{"compound": "Ga-Zn-O in the amorphous phase (Ga:Zn at. ratio 2:1)", "system": "O atom (of a hydroxyl; neighbours Ga at 1.89 Å (which has 5 O), Zn at 1.95 Å (4 O); H at 0.968 Å; 0.97 Å from the defect) at interstitial H (charge +1; as a hydroxyl; nearest metals Zn at 2.4 Å, Ga at 2.4 Å, Ga at 2.6 Å, Zn at 2.6 Å and Ga at 2.8 Å), spectral broadening 1 eV, measured ZnO peak used as the energy calibration standard", "method": "LAK with a full core hole on r2SCAN geometries", "remark": "not checked against measurements; a learned potential made the glass; includes a lasting rearrangement of the glass", "oxygen K-edge photoabsorption cross section at peak 1 of 2 [Mb]": 1.44, "peak absorption cross section at the oxygen K edge (2nd peak out of 2) [Mb]": 0.56}
{"compound": "zinc-blende Si₀.₅Ge₀.₅", "system": "Fᵢ–P_Si, an ordered alloy, charge 0, Cs symmetry, local vibrational mode: the highest of 7, mostly of atoms other than the defect's F and P", "method": "PBEsol at r2SCAN's lattice", "harmonic vibrational frequency (64-site supercell, single k-point) [1/cm]": 421}
{"compound": "fluorinated monoclinic HfO2(-111), with 18.3 F per nm²", "system": "reaction Hf* + 4 F* + PEt3(g) → Hf vacancy + HfF4(PEt3)(g) at a top Hf atom (originally bonded to 6 F; already out on the surface, 6.3 Å from its lattice site), in a rebuilt form of the surface, 1.31 nm² cell", "method": "rev-vdW-DF2//r2SCAN+rVV10", "remark": "not checked against measurements; the surface has many rebuilt forms, and lower ones may exist; the surface is metastable, as it has a lower form", "energy of the overall reaction per atom removed [eV]": 1.11}
{"compound": "hydroxylated α-Al₂O₃(0001) surface with 15.3 nm⁻² of bridging OH", "system": "reaction O-H* + Zr(OMe)4 → O-Zr(OMe)3* + MeOH (first ligand exchange), slab area 1.37 nm² per cell", "method": "r2SCAN+rVV10", "vacuum-referenced highest occupied level of the unreacted slab [eV]": -5.57, "lowest unoccupied eigenvalue of the slab prior to the step (E_vac = 0) [eV]": -0.60, "change in outward electric dipole moment per cell on forming the activated complex from the unreacted surface [e Å]": -0.72}
{"compound": "In-Ga-O in the amorphous phase (In:Ga at. ratio 1:2)", "system": "In atom (bonded to 5 O; 2.89 Å from the defect) at an O vacancy holding one H (charge -1; as H on metal; the missing O was bonded to 1 In and 2 Ga; nearest metals Ga at 1.7 Å, Ga at 1.9 Å, In at 2.2 Å, In at 3.2 Å and Ga at 3.5 Å)", "method": "r²SCAN", "remark": "such values missed their lab check, which had only other elements; a learned potential made the glass; the structure isn't a minimum in HSE06; metals trap two of the electrons, and in HSE06 such forms are almost never as stable as charge +1", "C_Q (e²qQ/h) of ¹¹⁵In [MHz]": -160, "asymmetry parameter η of the electric field gradient tensor": 0.14}
{"compound": "SiH₂N(CH₃)₂–H bond-breaking step SiH₃N(CH₃)₂* → SiH₂N(CH₃)₂* + H* on Si-terminated NiSi₂(111) with 7.8 CO nm⁻² preadsorbed", "system": "cell cross-section 1.15 nm^2", "method": "optB88-vdW//rev-vdW-DF2", "remark": "the same calculation in rev-vdW-DF2 missed its lab check on clean surfaces' barriers; the layer has a lower arrangement that the search missed; the layer is metastable; it binds differently on the clean surface", "change in transition-state energy from the clean surface, with both energies relative to the gas [eV]": 0.66}
{"compound": "gaseous InMe(hfac)", "system": "name: (hexafluoroacetylacetonato)(methyl)indium", "method": "G0W0@ωB97X-D3(BJ)//ωB97X-D3(BJ)", "remark": "not checked against measurements", "BE of occupied level 1 (levels counted from the highest, degeneracies grouped) [eV]": 8.0, "BE of occupied level 2 (levels counted from the highest, degeneracies grouped) [eV]": 10.0, "BE of occupied level 3 (levels counted from the highest, degeneracies grouped) [eV]": 10.6, "BE of occupied level 4 (levels counted from the highest, degeneracies grouped) [eV]": 11.0, "BE of occupied level 5 (levels counted from the highest, degeneracies grouped) [eV]": 11.4, "BE of occupied level 6 (levels counted from the highest, degeneracies grouped) [eV]": 12.7}
{"compound": "oxidation by aqueous H₂O₂ plus NH₃ of the Si-Si back bond of SiH-Si at a corner of an H-capped Si10 cluster ((111) model)", "system": "explicit solvation +3 H2O, 1 M etchant, components pre-bound, alternative to the lowest path located, stepwise oxidation", "method": "ωB97M-V/SMD//B3LYP-D4", "remark": "this method missed its lab check", "Gibbs free energy barrier at 25 °C (largest rise from the reactants or any preceding minimum) [kJ/mol]": 91.1}
{"compound": "precursor complex in the gas-phase ligand metathesis of ScH₂Cl with BH₃ giving ScH₃ and BH₂Cl", "system": "multiplicity: singlet", "method": "ωB97M-V//ωB97X-D3(BJ)", "remark": "not checked against measurements", "ΔH(298 K) relative to separated reactants [kJ/mol]": -241.1}
{"compound": "BN", "space_group": "F-43m, No. 216", "system": "Mg_B–C_B, lowest formation energy configuration for each q", "method": "HSE", "remark": "not checked against measurements", "(+1/0) charge transition level above the VBM at -1.5% hydrostatic volume change [eV]": 0.084, "(+1/0) charge transition level above the VBM at +1.5% hydrostatic volume change [eV]": 0.082, "defect level (+1/0) above E_v with -2% biaxial strain in the (001) plane, in the energetically preferred orientation [eV]": 0.016, "ε(+1/0) − E_VBM for the lowest-energy orientation under [110] uniaxial stress at -1% strain [eV]": 0.045, "ε(+1/0) − E_VBM for the lowest-energy orientation under [110] uniaxial stress at +1% strain [eV]": 0.035}
{"compound": "Al₀.₆₇Sc₀.₃₃N:Si,C (layered hexagonal, planarity enforced, Si = 4.17% of cations, C = 4.17% of anions)", "system": "fully relaxed, single Al₃₀Sc₁₆Si₂C₂N₄₆ SQS", "method": "r2SCAN+rVV10", "average Bader charge per Al atom [e]": 2.51, "average Bader charge per Sc atom [e]": 1.87, "average Bader charge per Si atom [e]": 3.07, "average Bader charge per N atom [e]": -2.29, "average Bader charge per C atom [e]": -2.85}
{"compound": "In-Ga-O in the amorphous phase (In:Ga at. ratio 1:5)", "system": "H atom (neighbours Ga at 1.52 Å (which has 3 O); nearest O at 2.44 and 2.44 Å) at interstitial H (charge -1; as H on metal; nearest metals Ga at 1.5 Å, Ga at 2.6 Å, Ga at 2.7 Å, In at 2.8 Å and Ga at 3.1 Å)", "method": "r²SCAN", "remark": "such values missed their lab check, which had only other elements; a learned potential made the glass; usually not the lowest form at this charge; includes a lasting rearrangement of the glass", "C_Q (e²qQ/h) of ²H [MHz]": 0.089, "asymmetry parameter η of the electric field gradient tensor": 0.08}
{"compound": "Ru2Al3", "space_group": "I4/mmm", "system": "Fe on Al's site, the lowest of the inequivalent sites, rich limits set by the pure elements or spontaneous vacancies, ignoring other compounds", "method": "optB86b-vdW on r2SCAN geometries", "remark": "not checked against measurements", "Fe impurity formation energy in the Ru-rich limit, referenced to bulk Fe [eV]": 0.44, "Fe impurity formation energy in the Al-rich limit, referenced to bulk Fe [eV]": 1.55}
{"compound": "clean Mo(110) surface", "system": "band of the symmetric C-H stretch of CH3 bonded to C (2 modes per cell) at the reacting site after the step Ru(dmbd)(CO)3 → Ru(dmbd)(CO)2* + CO* (dmbd = 2,3-dimethylbutadiene), supercell cross-section 1.1 nm²", "method": "GGA-PBEsol", "remark": "such values missed their lab check in r2SCAN+rVV10; the product may have lower forms", "harmonic freq. (intensity-weighted avg.) [1/cm]": 2938}
{"compound": "Ge", "space_group": "Fd-3m, No. 227", "system": "cleavage on the (100) plane, fracture between atomic planes initially 1.42 Å apart, faces reconstructed with lateral cell size 8.03 × 8.03 Å", "method": "r2SCAN+rVV10 on r2SCAN geometries", "remark": "not checked against measurements", "relaxed cleavage energy (sum over both faces, most stable structure found in r2SCAN) [J/m^2]": 2.39}
{"compound": "wurtzite (B4) ZnO with a bare (10-10) surface", "system": "Zr atom (in C6H18N3Zr; bonded to 3 N, and to 2 O of the surface) of the adsorbed product of the step Zr(NMe2)4 → Zr(NMe2)3* + NMe2*, at a coverage of 0.75/nm²", "method": "HSE06 ΔSCF on r2SCAN+rVV10 geometries", "remark": "its lab check passed, but had no case like this; its calibration, in a metal, may not carry over; the product may have lower forms; less sure for a transition metal in a compound", "Zr 3d5/2 binding energy (referenced to the vacuum level of the adsorbate-free surface, calibrated to one measured line) [eV]": 186.63}
{"compound": "Pt adatom defect on a suspended 1T-ZrS₂ monolayer", "method": "dielectric-dependent range-separated hybrid r2SCAN", "remark": "such values missed their lab check", "transition level ε(0/-) measured from the VBM [eV]": 2.51, "transition level ε(0/-) measured down from the CBM [eV]": 0.35, "vacuum-aligned ε(0/-1) [eV]": -5.00, "transition level ε(-/2-) measured from the VBM [eV]": 2.90, "transition level ε(-/2-) measured down from the CBM [eV]": -0.04, "vacuum-aligned ε(-1/-2) [eV]": -4.61}
{"compound": "the gas-phase ligand exchange Ru(C2H5)Cp(CO)2 + SiH2I2 → RuCpI(CO)2 + SiH2ICH2CH3", "method": "ωB97X-D3(BJ)", "entropy of activation at 298 K and 1 bar from the separated reactants, singlet pathway [J/(mol K)]": -198.1, "zero-point energy correction to the transition-state enthalpy relative to separated reactants, singlet pathway [kJ/mol]": 1.1}
{"compound": "amorphous In-Ga-Zn oxide (In:Ga:Zn = 2:3:1)", "system": "In atom (neighbours O at 2.09, 2.10, 2.11 and 2.25 Å; nearest metal Ga at 3.24 Å; 2.02 Å from the defect) with the most spin in its sphere at an O vacancy with one H 3.0 Å away (charge 0; as H on metal; the missing O was bonded to 2 In, 1 Ga and 1 Zn; the metals nearest to the vacant site are In at 1.9 Å, In at 2.0 Å, In at 2.6 Å, In at 2.9 Å and In at 3.4 Å)", "method": "LAK on r2SCAN geometries", "remark": "not checked against measurements; a learned potential made the glass; the structure isn't a minimum in HSE06; the isotropic part lacks core polarization; this form is never the stable one in HSE06", "isotropic ¹¹⁵In HFCC [MHz]": 1872, "smallest-magnitude eigenvalue of the In-115 hyperfine matrix [MHz]": 1818, "principal value of A(¹¹⁵In) with the second-largest magnitude [MHz]": 1821, "principal ¹¹⁵In hyperfine coupling constant of greatest magnitude [MHz]": 1975}
{"compound": "Zn_1 on clean AlN(10-10)", "method": "HSE06+D3(BJ)//r2SCAN+rVV10", "remark": "the same calculation in r2SCAN+rVV10 missed its lab check on metal adatoms", "energy change on adsorbing an isolated atom on the surface (negative if bound) [eV]": -1.040}
{"compound": "low-density a-InGaZnO₄ model with ρ = 5.53 g·cm⁻³", "system": "O atom (bonded to 1 In, 1 Ga and 1 Zn; 2.77 Å from the defect) at an O vacancy with one H 3.2 Å away (charge -1; as H on metal; the missing O was bonded to 3 In and 1 Ga; the metals nearest to the vacant site are Zn at 1.4 Å, In at 1.8 Å, In at 2.3 Å, Ga at 3.0 Å and Ga at 3.5 Å)", "method": "r²SCAN", "remark": "such values missed their lab check; a learned potential made the glass; metals trap two of the electrons, and in HSE06 such forms are almost never as stable as charge +1; includes a lasting rearrangement of the glass; the sign means little, as η is near 1", "¹⁷O NMR quadrupolar coupling parameter C_Q [MHz]": -5.15, "asymmetry parameter η of the electric field gradient tensor": 0.90}
{"compound": "bare β-Mo2N(001)", "system": "ordered monolayer of the carboxylic acid C13H26O2 (R-COOH → RCOO* + ½ H2, R = dodecyl), 5.54 molecules per nm², 1 per cell", "method": "optB88-vdW on rev-vdW-DF2 geometries", "remark": "not checked against measurements; r2SCAN+rVV10's magnetism here may be an artefact; noisy by about 0.05 eV", "WF of the uncoated surface [eV]": 4.15}
{"compound": "amorphous In₂O₃ (a-In₂O₃)", "system": "11 O atoms (those within 4 Å of the defect) at an O vacancy (charge +2; the missing O was bonded to 4 In; nearest metals In at 2.1 Å, In at 2.1 Å, In at 2.6 Å, In at 3.0 Å and In at 3.5 Å)", "method": "r²SCAN", "remark": "not checked against measurements; a learned potential made the glass; without the cell's charged background, about 0.2 eV higher per unit of positive charge", "mean O 1s binding energy shift in the initial-state approximation, relative to the same atoms without the defect [eV]": 0.15}
{"compound": "interstitial H in amorphous In-Si-Zn-O with an In:Si:Zn atomic ratio of 3:1:2", "system": "realization no. 2 of the 145-atom cell", "method": "HSE06 (relaxed in HSE06)", "remark": "a learned potential made the glass; not checked against measurements; the RPA puts such levels lower in energy", "E_c − E(+1/-1) between the ground-state sites of the two charge states (q = -1: hydride only) [eV]": -0.68, "E_C − ε(+1/-1) with each charge state at its lowest-energy site [eV]": -0.52}
{"compound": "gaseous [LiH]2", "system": "name: lithium hydride dimer", "method": "binary-encounter-Bethe (BEB) theory on Hartree-Fock orbitals with an ωB97M-V threshold", "remark": "this method missed its lab check", "peak electron-impact TICS [Å²]": 5.62}
{"compound": "gas-phase reaction RhI3 → RhI2 + I", "method": "a collision-limit estimate on CCSD(T)//PBE0-D3(BJ) with Lindemann falloff", "remark": "not checked against measurements; a large T1 diagnostic; the program warned about an electronic state; a ground state's spin is unsure; the products need a change of spin", "log₁₀ k_ub (s⁻¹), upper bound at T = 300 °C and p(N₂) = 100 Pa": -4.5}
{"compound": "magnesium at the Σ5 (210)[001] symmetric tilt grain boundary in bcc tungsten", "system": "one segregated atom for every 0.90 nm² of boundary", "method": "GGA-PBEsol", "remark": "only its sign in r2SCAN was checked against measurements", "Rice-Wang embrittlement energy per solute atom, signed negative for embrittlers and positive for cohesion enhancers, solute at its lowest-energy site on either fracture surface [eV]": -2.21}
{"compound": "the product complex of the gas-phase protolysis Rh(OH)2F4 + H2O → Rh(OH)3F3 + HF", "system": "quartet", "method": "PBE0-D3(BJ)//ωB97X-D3(BJ)", "remark": "not checked against measurements", "ΔH(298 K) relative to separated reactants [kJ/mol]": -52.4}
{"compound": "wurtzite Zn₀.₆₇Mg₀.₃₃O in which Na replaces 8.33% of the cations and 4.17% of the O sites are left vacant for charge compensation", "system": "fully relaxed, single Zn₂₈Mg₁₆Na₄O₄₆ SQS", "method": "r²SCAN", "remark": "the same calculation in r2SCAN+rVV10 missed its lab check", "in-plane optical dielectric constant (perpendicular to c)": 3.54, "ε_zz^∞ (z ∥ c)": 3.60}
{"compound": "pristine anatase TiO₂(101)", "system": "Si atom (bonded to 3 H and N; one of 3 alike) of intact adsorbed trisilylamine, at a coverage of 0.86/nm²", "method": "r2SCAN on r2SCAN+rVV10 geometries", "remark": "at best metastable, as a reacted form is lower", "net Bader charge of the silicon atom in the ground state [e]": 2.74, "net Bader charge of the core-ionized silicon atom, core-hole charge included [e]": 2.12, "Bader electrons gained by the adsorbate upon core-hole creation (overestimates the charge transfer)": 0.12, "initial-state Si 2p3/2 CLS range over like atoms (max − min) [eV]": 0.29}
{"compound": "non-crystalline GeO₂", "system": "one triplet O2 molecule, at one cell's bottleneck, in a ring of 7 Ge and 7 O atoms, centred 2.33 Å from the nearest atom of the undisturbed glass, closest contact O to O 2.65 Å", "method": "PBE0-D3(BJ) on r2SCAN+rVV10 geometries", "remark": "not checked against measurements; a learned potential made the glass; the search can miss sites where the gas takes an electron or reacts", "energy barrier for permeation from the gas phase to the highest saddle point on the most favourable path through the glass [eV]": 0.41, "diffusion barrier (highest point on the lowest-barrier path through the glass, relative to the lowest-energy site) [eV]": 0.60}
{"compound": "polar Pca2_1 Hf₀.₅Zr₀.₅O₂(001) slab between the (110) faces of two molybdenum electrodes shorted together", "system": "8 cation planes thick, ordered alloy, bcc Mo strained to fit the film, single domain, polarization counted from cubic fluorite, with Ge in place of all the outermost cations at its top interface, at the bottom electrode", "method": "PBEsol on r2SCAN+rVV10 geometries", "remark": "the same calculation in r2SCAN+rVV10 missed its lab check; an interface reacted; includes any change in the interface's bonding", "n-type SBH difference between polarization states (away from minus toward the electrode) [eV]": 0.05}